{"compound": "Rb3Bi3ZrS8", "space_group": "R-3m", "method": "r2SCAN+rVV10", "electric field gradient (EFG) Vzz at rubidium nuclei [×10²¹ V/m²]": -6.18, "rubidium electric field gradient (EFG) asymmetry parameter": 0.25, "Rb quadrupolar coupling magnitude [MHz]": 20.0, "highest-frequency Rb NQR line [MHz]": 10.1, "electric field gradient (EFG) Vzz at bismuth nuclei [×10²¹ V/m²]": -4.62, "bismuth electric field gradient (EFG) asymmetry parameter": 0.70}
{"compound": "Ti4SnC2Bi", "space_group": "P-6m2", "method": "r2SCAN", "electric field gradient (EFG) Vzz at tin nuclei [×10²¹ V/m²]": -33.5, "tin electric field gradient (EFG) asymmetry parameter": 0.00, "electric field gradient (EFG) Vzz at carbon nuclei [×10²¹ V/m²]": 0.23, "carbon electric field gradient (EFG) asymmetry parameter": 0.00, "electric field gradient (EFG) Vzz at bismuth nuclei [×10²¹ V/m²]": -60.0, "bismuth electric field gradient (EFG) asymmetry parameter": 0.00}
{"compound": "Tl2RbCsI8", "space_group": "I-4", "method": "r2SCAN+rVV10", "electric field gradient (EFG) Vzz at cesium nuclei [×10²¹ V/m²]": 0.57, "cesium electric field gradient (EFG) asymmetry parameter": 0.00, "Cs quadrupolar coupling magnitude [MHz]": 0.047, "highest-frequency Cs NQR line [MHz]": 0.010, "electric field gradient (EFG) Vzz at rubidium nuclei [×10²¹ V/m²]": 0.56, "rubidium electric field gradient (EFG) asymmetry parameter": 0.00}
{"compound": "IrPdSr2O6", "space_group": "C2/m", "method": "r2SCAN", "electric field gradient (EFG) Vzz at strontium nuclei [×10²¹ V/m²]": -7.90, "strontium electric field gradient (EFG) asymmetry parameter": 0.55, "Sr quadrupolar coupling magnitude [MHz]": 58.3, "highest-frequency Sr NQR line [MHz]": 9.46}
{"compound": "C14H26CoO6", "space_group": "P-1", "method": "r2SCAN+rVV10", "electric field gradient (EFG) Vzz at cobalt nuclei [×10²¹ V/m²]": 10.9, "cobalt electric field gradient (EFG) asymmetry parameter": 0.99, "Co quadrupolar coupling magnitude [MHz]": 110, "highest-frequency Co NQR line [MHz]": 21.2}
{"compound": "CuNaCs2F6", "space_group": "Fm-3m", "method": "r2SCAN", "electric field gradient (EFG) Vzz at fluorine nuclei [×10²¹ V/m²]": 13.6, "fluorine electric field gradient (EFG) asymmetry parameter": 0.00}
{"compound": "SnZn16Sc2", "space_group": "R3m", "method": "r2SCAN", "electric field gradient (EFG) Vzz at tin nuclei [×10²¹ V/m²]": -18.2, "tin electric field gradient (EFG) asymmetry parameter": 0.00}
{"compound": "PdSiS", "space_group": "Pca21", "method": "r2SCAN", "electric field gradient (EFG) Vzz at silicon nuclei [×10²¹ V/m²]": 1.62, "silicon electric field gradient (EFG) asymmetry parameter": 0.42, "electric field gradient (EFG) Vzz at sulfur nuclei [×10²¹ V/m²]": 3.32, "sulfur electric field gradient (EFG) asymmetry parameter": 0.08, "S quadrupolar coupling magnitude [MHz]": 5.57, "highest-frequency S NQR line [MHz]": 2.79}